{"compound": "α-cristobalite SiO2(101) with 4.9 single silanols per nm²", "system": "surface O atom (bonded to Si, and to Hf of the adsorbate; 0.3 Å below the adsorbate-free surface's top heavy atom) beside the adsorbed product of the step O-Hf(C5H5)(NMe2)2* + HCOOH → O-Hf(C5H5)(NMe2)(O2CH)* + HNMe2 (earlier: HfCp(NMe2)3 binds at O-H and loses NMe2 as HNMe2), coverage 0.61 per nm²", "method": "r2SCAN+rVV10", "remark": "the product may have lower forms", "bond length O-Si [Å]": 1.59, "bond length O-Hf (to the adsorbate) [Å]": 1.98}